First-principles data

Calculations on tetragonal ZrBa2S2Te2 in I4/mmm, no. 139 (ε_[001] = -3%, uniaxial) with r²SCAN yield a volume of 31.2 Å³/atom.
With PET-OMAD-S (machine-learned potential), we obtain for monoclinic B2SbAs in Cm, no. 8 (ε_[100] = +2%, uniaxial) an energy relative to the unstrained cell of 4.091 meV/atom and a uniaxial stress, positive in tension of 4.104 GPa.